Calculated properties

Crystal & Space group & System & Method & Remark & Spectral width of the emission at T = 0 K (h⁺ capture, initial q = 0) [eV] \\
\hline
monoclinic HfO2 & P21/c & Te on O's site, on the O site with 3 Hf neighbours at a mean 2.08 Å, net spin 1 μB at charge +1 and 0 μB at charge 0 & HISS & it has rearranged away from the named sites; one charge is never the lowest (negative U); the host also self-traps holes; such values missed their lab check & 0.46 \\